Computed values

Task: estimate the LAK ΔSCF on r²SCAN geometries result for the metal atom (of those within 4 Å) whose 1s level changes most at an O vacancy (charge +2) in a-InGaZnO4 (remark: not checked against measurements; a learned potential made the glass; without the cell's charged background, about 0.2 eV higher per unit of positive charge; some sites include a lasting rearrangement of the glass).
Answer: avg. ΔBE(Zn 2p) (20 sites bonded to 4 O, vs. mean Zn BE of the defect-free film) 0.36 eV